First-principles data

At the PBEsol level, Al1 Mg1 Ru1 (Amm2, orthorhombic) shows a lowest optical phonon at the zone centre (negative if imaginary) of 82.34 cm⁻¹.
At the PBEsol level, ordered KCd0.5Zn0.5F3 (Fm-3m, cubic) shows a lowest optical phonon at the zone centre (negative if imaginary) of -77.68 cm⁻¹.